DFT results

Si (Fd-3m), S on Si's site at the perfect 60° dislocation, Burgers vector 1/2⟨110⟩, line along ⟨110⟩, glide plane (111), core structure: glide set, with a 5/7 ring and its core atoms paired along the line, one defect per 15.4 Å of line by r2SCAN → nearest-neighbor distance of S in bulk, q = +1 2.44 Å, net charge on the sulfur atom from Löwdin population analysis, for the bulk defect with total charge +1 -0.08 e, Hirshfeld-projected atomic moment of sulfur in the bulk for defect charge +1 0.06 Bohr magnetons